[r²SCAN] a-InGaZnO4 model prepared by cooling at 270 K/ps, O atom (bonded to 2 In and 2 Zn; 3.41 Å from the defect) at interstitial H (charge +1; as a hydroxyl; nearest metals Zn at 2.5 Å, In at 2.8 Å, In at 2.8 Å, Ga at 3.0 Å and In at 3.1 Å) (remark: not checked against measurements; a learned potential made the glass; without the cell's charged background, about 0.2 eV higher per unit of positive charge; with the core hole its sign may differ): initial-state O 1s binding-energy shift (relative to its element's mean in the defect-free film) = -0.18 eV, initial-state O 1s binding-energy shift (relative to the same atom without the defect) = 0.08 eV
[r²SCAN] amorphous In-Ga-Zn oxide (In:Ga:Zn = 4:2:3), O atom (bonded to 3 In and 1 Zn; 2.92 Å from the defect) at interstitial H (charge -1; as a hydroxyl; nearest metals In at 2.3 Å, In at 2.5 Å, Zn at 2.5 Å, In at 2.6 Å and In at 2.8 Å) (remark: not checked against measurements; a learned potential made the glass; metals trap two of the electrons, and in HSE06 such forms are almost never as stable as charge +1; without the cell's charged background, about 0.2 eV higher per unit of positive charge; with the core hole its sign may differ): initial-state O 1s binding-energy shift (relative to its element's mean in the defect-free film) = -0.14 eV, initial-state O 1s binding-energy shift (relative to the same atom without the defect) = -0.08 eV
[r²SCAN] a-In–Ga–Zn–O with cation ratio In:Ga:Zn = 2:1:2, O atom (bonded to 2 Ga and 1 Zn; 3.62 Å from the defect) at interstitial H (charge -1; as a hydroxyl; nearest metals Zn at 2.3 Å, Ga at 2.5 Å, Ga at 2.5 Å, Zn at 2.6 Å and Zn at 2.8 Å) (remark: not checked against measurements; a learned potential made the glass; metals trap two of the electrons, and in HSE06 such forms are almost never as stable as charge +1; without the cell's charged background, about 0.2 eV higher per unit of positive charge; with the core hole its sign may differ): initial-state O 1s binding-energy shift (relative to its element's mean in the defect-free film) = 0.02 eV, initial-state O 1s binding-energy shift (relative to the same atom without the defect) = -0.22 eV
[r²SCAN] a-In–Ga–Zn–O with cation ratio In:Ga:Zn = 3:2:1, O atom (bonded to 1 In, 1 Ga and 1 Zn; 3.24 Å from the defect) at an O vacancy (charge 0; the missing O was bonded to 3 In and 1 Ga; nearest metals Ga at 1.4 Å, In at 1.8 Å, In at 2.3 Å, In at 2.9 Å and Ga at 3.7 Å) (remark: not checked against measurements; a learned potential made the glass; the structure isn't a minimum in HSE06; with the core hole its sign may differ): initial-state O 1s binding-energy shift (relative to its element's mean in the defect-free film) = -0.17 eV, initial-state O 1s binding-energy shift (relative to the same atom without the defect) = -0.22 eV
[r²SCAN] amorphous ternary oxide containing gallium and zinc in a mole ratio of 5 to 1, O atom (bonded to 3 Ga; 2.71 Å from the defect) at an O vacancy holding two H (charge +2; as one H on metal and a hydroxyl; the missing O was bonded to 3 Ga; nearest metals Ga at 1.8 Å, Ga at 1.9 Å, Ga at 2.2 Å, Ga at 3.4 Å and Ga at 3.7 Å) (remark: not checked against measurements; a learned potential made the glass; without the cell's charged background, about 0.2 eV higher per unit of positive charge; with the core hole its sign may differ): initial-state O 1s binding-energy shift (relative to its element's mean in the defect-free film) = 0.89 eV, initial-state O 1s binding-energy shift (relative to the same atom without the defect) = 0.47 eV
[r²SCAN] amorphous In-Ga-Zn oxide (In:Ga:Zn = 3:1:1), O atom (bonded to 2 In and 1 Ga; 3.74 Å from the defect) at an O vacancy (charge 0; the missing O was bonded to 2 In and 1 Ga; nearest metals Ga at 1.6 Å, In at 1.9 Å, In at 2.6 Å, In at 3.5 Å and In at 3.7 Å) (remark: not checked against measurements; a learned potential made the glass; it may ionize in a larger cell; with the core hole its sign may differ): initial-state O 1s binding-energy shift (relative to its element's mean in the defect-free film) = -0.01 eV, initial-state O 1s binding-energy shift (relative to the same atom without the defect) = 0.03 eV
[r²SCAN] amorphous In-Ga-Zn oxide (In:Ga:Zn = 1:2:1), O atom (neighbours Ga at 1.82 Å (which has 4 O), In at 2.06 Å (4 O), In at 2.24 Å (5 O); 3.21 Å from the defect) at an O vacancy (charge +2; the missing O was bonded to 2 Ga and 1 Zn; nearest metals Zn at 2.1 Å, Ga at 2.7 Å, Ga at 2.9 Å, Ga at 3.3 Å and Ga at 3.3 Å) (remark: not checked against measurements; a learned potential made the glass; includes a lasting rearrangement of the glass; without the cell's charged background, about 0.2 eV higher per unit of positive charge; with the core hole its sign may differ): initial-state O 1s binding-energy shift (relative to its element's mean in the defect-free film) = -0.48 eV, initial-state O 1s binding-energy shift (relative to the same atom without the defect) = -0.66 eV
[r²SCAN] amorphous In-Ga-Zn oxide (In:Ga:Zn = 1:1:2), O atom (bonded to 1 Ga and 3 Zn; 3.00 Å from the defect) at an O vacancy holding one H (charge -1; as H on metal; the missing O was bonded to 1 In, 1 Ga and 2 Zn; nearest metals In at 1.7 Å, In at 2.1 Å, Zn at 2.2 Å, Ga at 2.7 Å and Zn at 3.2 Å) (remark: not checked against measurements; a learned potential made the glass; metals trap two of the electrons, and in HSE06 such forms are almost never as stable as charge +1; includes a lasting rearrangement of the glass; without the cell's charged background, about 0.2 eV higher per unit of positive charge; with the core hole its sign may differ): initial-state O 1s binding-energy shift (relative to its element's mean in the defect-free film) = 0.06 eV, initial-state O 1s binding-energy shift (relative to the same atom without the defect) = 0.15 eV
[r²SCAN] amorphous ternary oxide containing indium and zinc in a mole ratio of 1 to 3, O atom (bonded to 1 In and 3 Zn; 3.96 Å from the defect) at an O vacancy (charge 0; the missing O was bonded to 1 In and 3 Zn; nearest metals In at 1.7 Å, Zn at 1.8 Å, Zn at 1.9 Å, Zn at 2.3 Å and Zn at 3.4 Å) (remark: not checked against measurements; a learned potential made the glass; with the core hole its sign may differ): initial-state O 1s binding-energy shift (relative to its element's mean in the defect-free film) = -0.08 eV, initial-state O 1s binding-energy shift (relative to the same atom without the defect) = -0.07 eV
[r²SCAN] amorphous-phase In2O3, O atom (bonded to 3 In; 2.98 Å from the defect) at an O vacancy holding one H (charge -1; as H on metal; the missing O was bonded to 3 In; nearest metals In at 1.8 Å, In at 1.9 Å, In at 2.2 Å, In at 3.5 Å and In at 3.5 Å) (remark: not checked against measurements; a learned potential made the glass; it may ionize in a larger cell; metals trap two of the electrons, and in HSE06 such forms are almost never as stable as charge +1; without the cell's charged background, about 0.2 eV higher per unit of positive charge; with the core hole its sign may differ): initial-state O 1s binding-energy shift (relative to its element's mean in the defect-free film) = -0.37 eV, initial-state O 1s binding-energy shift (relative to the same atom without the defect) = -0.27 eV
[r²SCAN] amorphous In-Ga-Zn oxide (In:Ga:Zn = 1:1:4), O atom (bonded to 1 In and 2 Ga; 2.24 Å from the defect) at interstitial H (charge -1; as a hydroxyl; nearest metals Ga at 2.5 Å, Zn at 2.7 Å, In at 2.8 Å, Ga at 3.4 Å and Zn at 3.6 Å) (remark: not checked against measurements; a learned potential made the glass; metals trap two of the electrons, and in HSE06 such forms are almost never as stable as charge +1; includes a lasting rearrangement of the glass; without the cell's charged background, about 0.2 eV higher per unit of positive charge; with the core hole its sign may differ): initial-state O 1s binding-energy shift (relative to its element's mean in the defect-free film) = 0.28 eV, initial-state O 1s binding-energy shift (relative to the same atom without the defect) = 0.39 eV
[r²SCAN] amorphous In-Zn oxide (In:Zn = 1:1), O atom (of a hydroxyl; neighbours Zn at 1.96 Å (which has 4 O), Zn at 2.03 Å (5 O), Zn at 2.07 Å (5 O); H at 1.017 Å; 1.02 Å from the defect) at interstitial H (charge +1; as a hydroxyl; nearest metals Zn at 2.2 Å, Zn at 2.4 Å, Zn at 2.5 Å, In at 2.6 Å and In at 2.7 Å) (remark: not checked against measurements; a learned potential made the glass; includes a lasting rearrangement of the glass; without the cell's charged background, about 0.2 eV higher per unit of positive charge; with the core hole its sign may differ): initial-state O 1s binding-energy shift (relative to its element's mean in the defect-free film) = 0.58 eV, initial-state O 1s binding-energy shift (relative to the same atom without the defect) = 0.52 eV
[r²SCAN] a-In–Ga–Zn–O with cation ratio In:Ga:Zn = 5:1:3, O atom (bonded to 3 In and 1 Zn; 2.57 Å from the defect) at an O vacancy holding one H (charge +1; as H on metal; the missing O was bonded to 3 In and 1 Zn; nearest metals Zn at 1.6 Å, In at 2.1 Å, In at 2.6 Å, Zn at 3.0 Å and In at 3.0 Å) (remark: not checked against measurements; a learned potential made the glass; without the cell's charged background, about 0.2 eV higher per unit of positive charge; with the core hole its sign may differ): initial-state O 1s binding-energy shift (relative to its element's mean in the defect-free film) = 0.19 eV, initial-state O 1s binding-energy shift (relative to the same atom without the defect) = 0.09 eV
[r²SCAN] amorphous ternary oxide containing gallium and zinc in a mole ratio of 1 to 2, O atom (bonded to 3 Zn; 2.81 Å from the defect) at an O vacancy holding one H (charge -1; as H on metal; the missing O was bonded to 1 Ga and 3 Zn; nearest metals Zn at 1.5 Å, Zn at 1.6 Å, Zn at 1.8 Å, Zn at 2.0 Å and Zn at 3.3 Å) (remark: not checked against measurements; a learned potential made the glass; metals trap two of the electrons, and in HSE06 such forms are almost never as stable as charge +1; without the cell's charged background, about 0.2 eV higher per unit of positive charge; with the core hole its sign may differ): initial-state O 1s binding-energy shift (relative to its element's mean in the defect-free film) = -0.45 eV, initial-state O 1s binding-energy shift (relative to the same atom without the defect) = 0.08 eV
[r²SCAN] amorphous ternary oxide containing gallium and zinc in a mole ratio of 1 to 1, O atom (bonded to 1 Ga and 3 Zn; 2.89 Å from the defect) at an O vacancy (charge 0; the missing O was bonded to 3 Ga; nearest metals Ga at 1.5 Å, Ga at 1.7 Å, Ga at 2.7 Å, Zn at 3.1 Å and Zn at 3.2 Å) (remark: not checked against measurements; a learned potential made the glass; with the core hole its sign may differ): initial-state O 1s binding-energy shift (relative to its element's mean in the defect-free film) = 0.43 eV, initial-state O 1s binding-energy shift (relative to the same atom without the defect) = 0.04 eV
[r²SCAN] a-In–Ga–Zn–O with cation ratio In:Ga:Zn = 3:1:2, O atom (neighbours Ga at 1.90 Å (which has 4 O), Zn at 2.11 Å (4 O), In at 2.25 Å (5 O), In at 2.26 Å (6 O); 2.52 Å from the defect) at an O vacancy holding one H (charge -1; as H on metal; the missing O was bonded to 2 In, 1 Ga and 1 Zn; nearest metals Zn at 1.9 Å, Ga at 2.0 Å, In at 2.1 Å, In at 2.4 Å and Ga at 3.4 Å) (remark: not checked against measurements; a learned potential made the glass; it may ionize in a larger cell; metals trap two of the electrons, and in HSE06 such forms are almost never as stable as charge +1; without the cell's charged background, about 0.2 eV higher per unit of positive charge; with the core hole its sign may differ): initial-state O 1s binding-energy shift (relative to its element's mean in the defect-free film) = 0.83 eV, initial-state O 1s binding-energy shift (relative to the same atom without the defect) = 0.51 eV
[r²SCAN] amorphous In-Ga oxide (In:Ga = 1:2), O atom (bonded to 3 Ga; 3.60 Å from the defect) at an O vacancy holding one H (charge +1; as H on metal; the missing O was bonded to 4 Ga; nearest metals Ga at 1.8 Å, Ga at 2.0 Å, Ga at 2.2 Å, Ga at 2.2 Å and Ga at 3.3 Å) (remark: not checked against measurements; a learned potential made the glass; without the cell's charged background, about 0.2 eV higher per unit of positive charge; with the core hole its sign may differ): initial-state O 1s binding-energy shift (relative to its element's mean in the defect-free film) = 0.62 eV, initial-state O 1s binding-energy shift (relative to the same atom without the defect) = 0.13 eV
[r²SCAN] amorphous In-Ga-Zn oxide (In:Ga:Zn = 2:2:1), O atom (bonded to 2 In and 1 Zn; 3.74 Å from the defect) at interstitial H (charge +1; as a hydroxyl; nearest metals Ga at 2.5 Å, Zn at 2.6 Å, In at 2.8 Å, In at 2.8 Å and In at 3.0 Å) (remark: not checked against measurements; a learned potential made the glass; without the cell's charged background, about 0.2 eV higher per unit of positive charge; with the core hole its sign may differ): initial-state O 1s binding-energy shift (relative to its element's mean in the defect-free film) = -0.36 eV, initial-state O 1s binding-energy shift (relative to the same atom without the defect) = 0.08 eV
[r²SCAN] amorphous ternary oxide containing indium and gallium in a mole ratio of 1 to 1, O atom (bonded to 1 In and 2 Ga; 3.85 Å from the defect) at an O vacancy (charge +2; the missing O was bonded to 1 In and 3 Ga; nearest metals In at 2.0 Å, Ga at 2.3 Å, Ga at 2.5 Å, Ga at 2.6 Å and Ga at 2.9 Å) (remark: not checked against measurements; a learned potential made the glass; without the cell's charged background, about 0.2 eV higher per unit of positive charge; with the core hole its sign may differ): initial-state O 1s binding-energy shift (relative to its element's mean in the defect-free film) = -0.20 eV, initial-state O 1s binding-energy shift (relative to the same atom without the defect) = -0.15 eV
[r²SCAN] amorphous ternary oxide containing indium and zinc in a mole ratio of 2 to 1, O atom (bonded to 3 In and 1 Zn; 3.61 Å from the defect) at interstitial H (charge -1; as H on metal; nearest metals Zn at 1.6 Å, In at 2.1 Å, In at 3.1 Å, In at 3.6 Å and Zn at 3.6 Å) (remark: not checked against measurements; a learned potential made the glass; usually not the lowest form at this charge; without the cell's charged background, about 0.2 eV higher per unit of positive charge; with the core hole its sign may differ): initial-state O 1s binding-energy shift (relative to its element's mean in the defect-free film) = 0.33 eV, initial-state O 1s binding-energy shift (relative to the same atom without the defect) = 0.09 eV
[r²SCAN] amorphous In-Zn oxide (In:Zn = 1:2), O atom (bonded to 2 In and 2 Zn; 2.69 Å from the defect) at an O vacancy holding two H (charge 0; as two H on metals; the missing O was bonded to 4 In; nearest metals In at 2.3 Å, In at 2.6 Å, In at 2.6 Å, In at 2.8 Å and Zn at 3.0 Å) (remark: not checked against measurements; a learned potential made the glass; with the core hole its sign may differ): initial-state O 1s binding-energy shift (relative to its element's mean in the defect-free film) = -0.12 eV, initial-state O 1s binding-energy shift (relative to the same atom without the defect) = 0.03 eV
[r²SCAN] a-In–Ga–Zn–O with cation ratio In:Ga:Zn = 1:3:6, O atom (bonded to 1 In, 1 Ga and 2 Zn; 3.13 Å from the defect) at an O vacancy (charge +2; the missing O was bonded to 1 In, 1 Ga and 1 Zn; nearest metals Ga at 2.3 Å, Zn at 2.4 Å, In at 2.5 Å, Ga at 2.7 Å and Zn at 3.2 Å) (remark: not checked against measurements; a learned potential made the glass; without the cell's charged background, about 0.2 eV higher per unit of positive charge; with the core hole its sign may differ): initial-state O 1s binding-energy shift (relative to its element's mean in the defect-free film) = 0.02 eV, initial-state O 1s binding-energy shift (relative to the same atom without the defect) = 0.02 eV
[r²SCAN] amorphous ternary oxide containing indium and gallium in a mole ratio of 2 to 1, O atom (bonded to 3 In; 2.76 Å from the defect) at interstitial H (charge -1; as H on metal; nearest metals In at 1.9 Å, Ga at 2.4 Å, In at 2.6 Å, Ga at 2.9 Å and In at 3.0 Å) (remark: not checked against measurements; a learned potential made the glass; usually not the lowest form at this charge; without the cell's charged background, about 0.2 eV higher per unit of positive charge; with the core hole its sign may differ): initial-state O 1s binding-energy shift (relative to its element's mean in the defect-free film) = -0.50 eV, initial-state O 1s binding-energy shift (relative to the same atom without the defect) = 0.07 eV
[r²SCAN] amorphous ternary oxide containing indium and gallium in a mole ratio of 1 to 5, O atom (of a hydroxyl; neighbours Ga at 1.83 Å (which has 4 O), Ga at 2.16 Å (4 O); H at 0.976 Å; 0.98 Å from the defect) at an O vacancy holding two H (charge +2; as one H on metal and a hydroxyl; the missing O was bonded to 3 Ga; nearest metals Ga at 2.0 Å, Ga at 2.2 Å, Ga at 2.6 Å, Ga at 3.2 Å and Ga at 3.4 Å) (remark: not checked against measurements; a learned potential made the glass; without the cell's charged background, about 0.2 eV higher per unit of positive charge; with the core hole its sign may differ): initial-state O 1s binding-energy shift (relative to its element's mean in the defect-free film) = 0.09 eV, initial-state O 1s binding-energy shift (relative to the same atom without the defect) = 0.79 eV
[r²SCAN] a-In–Ga–Zn–O with cation ratio In:Ga:Zn = 2:1:1, O atom (neighbours Zn at 2.05 Å (which has 4 O), Ga at 2.08 Å (4 O), In at 2.16 Å (6 O), In at 2.19 Å (6 O); 3.81 Å from the defect) at interstitial H (charge -1; as H on metal; nearest metals Ga at 1.8 Å, In at 2.1 Å, Zn at 2.6 Å, Zn at 2.7 Å and In at 3.0 Å) (remark: not checked against measurements; a learned potential made the glass; usually not the lowest form at this charge; without the cell's charged background, about 0.2 eV higher per unit of positive charge; with the core hole its sign may differ): initial-state O 1s binding-energy shift (relative to its element's mean in the defect-free film) = -0.17 eV, initial-state O 1s binding-energy shift (relative to the same atom without the defect) = -0.42 eV